Simulation summary

Y2Sc5 [C2/m]
functional: DFT (r2SCAN)
states at the Fermi level per eV per atom of its element (Y 4d): 0.93
states at the Fermi level per eV per atom of its element (Sc 3d): 0.83

Ba2PtZn [Amm2]
functional: DFT (r2SCAN)
states at the Fermi level per eV per atom of its element (Ba 5d): 0.85
states at the Fermi level per eV per atom of its element (Pt 5d): 0.12
states at the Fermi level per eV per atom of its element (Zn 3d): 0.008

Y2Pt6B [P-3m1]
functional: DFT (r2SCAN)
states at the Fermi level per eV per atom of its element (Y 4d): 0.14
states at the Fermi level per eV per atom of its element (Pt 5d): 0.099
states at the Fermi level per eV per atom of its element (B 2p): 0.14

La12Ni6Ge [Im-3]
functional: DFT (r2SCAN)
states at the Fermi level per eV per atom of its element (La 5d): 1.11
states at the Fermi level per eV per atom of its element (La 4f): 0.12
states at the Fermi level per eV per atom of its element (Ni 3d): 0.28
states at the Fermi level per eV per atom of its element (Ge 4s): 0.050
states at the Fermi level per eV per atom of its element (Ge 4p): 0.43

LaYB12 [P4/mmm]
functional: DFT (r2SCAN)
states at the Fermi level per eV per atom of its element (La 5d): 0.29
states at the Fermi level per eV per atom of its element (La 4f): 0.15
states at the Fermi level per eV per atom of its element (Y 4d): 0.34
states at the Fermi level per eV per atom of its element (B 2p): 0.059

Nb6RhZn [I4/mmm]
functional: DFT (r2SCAN)
states at the Fermi level per eV per atom of its element (Nb 4d): 0.71
states at the Fermi level per eV per atom of its element (Rh 4d): 0.56
states at the Fermi level per eV per atom of its element (Zn 3d): 0.015

BaCu2Al2 [I4/mmm]
functional: DFT (r2SCAN)
states at the Fermi level per eV per atom of its element (Ba 5d): 0.59
states at the Fermi level per eV per atom of its element (Cu 3d): 0.089
states at the Fermi level per eV per atom of its element (Al 3p): 0.60

CsUTiTe5 [Pmma]
functional: r2SCAN+rVV10
states at the Fermi level per eV per atom of its element (U 6d): 0.10
states at the Fermi level per eV per atom of its element (U 5f): 0.93
states at the Fermi level per eV per atom of its element (Ti 3d): 0.32
states at the Fermi level per eV per atom of its element (Te 5s): 0.008
states at the Fermi level per eV per atom of its element (Te 5p): 0.18

Rh2InSi2 [I4/mmm]
functional: DFT (r2SCAN)
states at the Fermi level per eV per atom of its element (Rh 4d): 0.29
states at the Fermi level per eV per atom of its element (In 5s): 0.047
states at the Fermi level per eV per atom of its element (In 5p): 0.21
states at the Fermi level per eV per atom of its element (Si 3p): 0.16

BaCuTe2Se4 [I-42m]
functional: r2SCAN+rVV10
states at the Fermi level per eV per atom of its element (Ba 5d): 0.065
states at the Fermi level per eV per atom of its element (Cu 3d): 0.34
states at the Fermi level per eV per atom of its element (Te 5s): 0.060
states at the Fermi level per eV per atom of its element (Te 5p): 0.53
states at the Fermi level per eV per atom of its element (Se 4p): 0.40

Y8RhAu2 [C2/m]
functional: DFT (r2SCAN)
states at the Fermi level per eV per atom of its element (Y 4d): 0.66
states at the Fermi level per eV per atom of its element (Rh 4d): 0.23
states at the Fermi level per eV per atom of its element (Au 5d): 0.061

PaPu2F12 [C2/m]
functional: r2SCAN+U
states at the Fermi level per eV per atom of its element (Pa 6d): 0.008
states at the Fermi level per eV per atom of its element (Pa 5f): 0.23
states at the Fermi level per eV per atom of its element (Pu 6d): 0.008
states at the Fermi level per eV per atom of its element (Pu 5f): 4.24
states at the Fermi level per eV per atom of its element (F 2p): 0.023

Zr6PtSb2 [P-62m]
functional: DFT (r2SCAN)
states at the Fermi level per eV per atom of its element (Zr 4d): 0.83
states at the Fermi level per eV per atom of its element (Pt 5d): 0.17
states at the Fermi level per eV per atom of its element (Sb 5s): 0.006
states at the Fermi level per eV per atom of its element (Sb 5p): 0.061

CaMg3Ag [Cmmm]
functional: DFT (r2SCAN)
states at the Fermi level per eV per atom of its element (Ca 3d): 0.67
states at the Fermi level per eV per atom of its element (Ag 4d): 0.023

Ti6RhAu [Pm-3]
functional: DFT (r2SCAN)
states at the Fermi level per eV per atom of its element (Ti 3d): 0.86
states at the Fermi level per eV per atom of its element (Rh 4d): 0.27
states at the Fermi level per eV per atom of its element (Au 5d): 0.087

Ca6Ag5Ge [Cmmm]
functional: DFT (r2SCAN)
states at the Fermi level per eV per atom of its element (Ca 3d): 0.51
states at the Fermi level per eV per atom of its element (Ag 4d): 0.027
states at the Fermi level per eV per atom of its element (Ge 4s): 0.025
states at the Fermi level per eV per atom of its element (Ge 4p): 0.40

EuRh2As2 [I4/mmm]
functional: DFT (r2SCAN)
states at the Fermi level per eV per atom of its element (Eu 5d): 0.51
states at the Fermi level per eV per atom of its element (Eu 4f): 0.30
states at the Fermi level per eV per atom of its element (Rh 4d): 0.52
states at the Fermi level per eV per atom of its element (As 4s): 0.037
states at the Fermi level per eV per atom of its element (As 4p): 0.28

MoPd4Au [Pmmm]
functional: DFT (r2SCAN)
states at the Fermi level per eV per atom of its element (Mo 4d): 1.25
states at the Fermi level per eV per atom of its element (Pd 4d): 0.39
states at the Fermi level per eV per atom of its element (Au 5d): 0.16

Ba2PdGe2 [C2/m]
functional: DFT (r2SCAN)
states at the Fermi level per eV per atom of its element (Ba 5d): 0.34
states at the Fermi level per eV per atom of its element (Pd 4d): 0.20
states at the Fermi level per eV per atom of its element (Ge 4s): 0.008
states at the Fermi level per eV per atom of its element (Ge 4p): 0.53

LaRh5Si2 [Immm]
functional: DFT (r2SCAN)
states at the Fermi level per eV per atom of its element (La 5d): 0.25
states at the Fermi level per eV per atom of its element (La 4f): 0.062
states at the Fermi level per eV per atom of its element (Rh 4d): 0.55
states at the Fermi level per eV per atom of its element (Si 3p): 0.18

IrPdPt3 [P-1]
functional: DFT (r2SCAN)
states at the Fermi level per eV per atom of its element (Ir 5d): 1.97
states at the Fermi level per eV per atom of its element (Pd 4d): 1.22
states at the Fermi level per eV per atom of its element (Pt 5d): 1.37

Ba4TeI4 [C2/m]
functional: r2SCAN+rVV10
states at the Fermi level per eV per atom of its element (Ba 5d): 0.90
states at the Fermi level per eV per atom of its element (Te 5s): 0.001
states at the Fermi level per eV per atom of its element (Te 5p): 0.035
states at the Fermi level per eV per atom of its element (I 5p): 0.041

Zr2Ga [I4/mcm]
functional: DFT (r2SCAN)
states at the Fermi level per eV per atom of its element (Zr 4d): 0.99
states at the Fermi level per eV per atom of its element (Ga 4s): 0.018
states at the Fermi level per eV per atom of its element (Ga 4p): 0.32

Y2PdCu [P21/m]
functional: DFT (r2SCAN)
states at the Fermi level per eV per atom of its element (Y 4d): 0.76
states at the Fermi level per eV per atom of its element (Pd 4d): 0.088
states at the Fermi level per eV per atom of its element (Cu 3d): 0.054

CeUZn2Sb2O2 [P4mm]
functional: DFT (r2SCAN)
states at the Fermi level per eV per atom of its element (Ce 5d): 0.019
states at the Fermi level per eV per atom of its element (Ce 4f): 0.053
states at the Fermi level per eV per atom of its element (U 6d): 0.036
states at the Fermi level per eV per atom of its element (U 5f): 0.31
states at the Fermi level per eV per atom of its element (Zn 3d): 0.00
states at the Fermi level per eV per atom of its element (Sb 5s): 0.00

Zr2Rh2Ga3 [C2/m]
functional: DFT (r2SCAN)
states at the Fermi level per eV per atom of its element (Zr 4d): 0.70
states at the Fermi level per eV per atom of its element (Rh 4d): 0.43
states at the Fermi level per eV per atom of its element (Ga 4s): 0.024
states at the Fermi level per eV per atom of its element (Ga 4p): 0.26

Cu9S8 [Fm-3m]
functional: DFT (r2SCAN)
states at the Fermi level per eV per atom of its element (Cu 3d): 0.74
states at the Fermi level per eV per atom of its element (S 3p): 1.16

Hf2Ag3Au [P4mm]
functional: DFT (r2SCAN)
states at the Fermi level per eV per atom of its element (Hf 5d): 0.67
states at the Fermi level per eV per atom of its element (Ag 4d): 0.041
states at the Fermi level per eV per atom of its element (Au 5d): 0.061

Ti2Mo6Al [C2/m]
functional: DFT (r2SCAN)
states at the Fermi level per eV per atom of its element (Ti 3d): 0.87
states at the Fermi level per eV per atom of its element (Mo 4d): 0.57
states at the Fermi level per eV per atom of its element (Al 3p): 0.28

CaLaMg [I4mm]
functional: DFT (r2SCAN)
states at the Fermi level per eV per atom of its element (Ca 3d): 0.50
states at the Fermi level per eV per atom of its element (La 5d): 1.81
states at the Fermi level per eV per atom of its element (La 4f): 0.12

ZrRh4Zn2Ge [P4/mmm]
functional: DFT (r2SCAN)
states at the Fermi level per eV per atom of its element (Zr 4d): 0.18
states at the Fermi level per eV per atom of its element (Rh 4d): 0.20
states at the Fermi level per eV per atom of its element (Zn 3d): 0.005
states at the Fermi level per eV per atom of its element (Ge 4s): 0.071
states at the Fermi level per eV per atom of its element (Ge 4p): 0.15

SrLa3Cu2O8 [Amm2]
functional: DFT (r2SCAN)
states at the Fermi level per eV per atom of its element (Sr 4d): 0.008
states at the Fermi level per eV per atom of its element (La 5d): 0.005
states at the Fermi level per eV per atom of its element (La 4f): 0.003
states at the Fermi level per eV per atom of its element (Cu 3d): 0.19
states at the Fermi level per eV per atom of its element (O 2p): 0.048